Computed values

Compound, Space group, Case, Functional, "Magnetic ions' share of the states at the poorer edge of the gap by DMFT, taken as 0 if there is no gap or a wide band sets it [%]"
MnFeSb, "F-43m, No. 216", "double counting: fixed, kelvin: 600", r2SCAN+DMFT at 600 K with a fixed double counting, 0.00
Y3Co, "Pnma, No. 62", "double counting: fixed, kelvin: 600", r2SCAN+DMFT at 600 K with a fixed double counting, 0.00
Fe5GaB2, "I4/mcm, No. 140", "double counting: fixed, kelvin: 600", r2SCAN+DMFT at 600 K with a fixed double counting, 0.00